Simulation summary

1. α-cristobalite SiO2(101) with a single-silanol density of 4.9 nm⁻², band of the antisymmetric Si-O stretch of O bonded to two Si (one mode per cell) at the reacting site before the step O-SiMe3* + GaMe3 → O-GaMe2* + SiMe4 (earlier: SiMe3(NMe2) binds at O-H and loses NMe2 as HNMe2), cell covering 1.6 square nanometres: r2SCAN+rVV10 mean length of the stretching bonds 1.626 Å, Cartesian force constant between the bond's two atoms (along the bond) 25.6 eV/Å²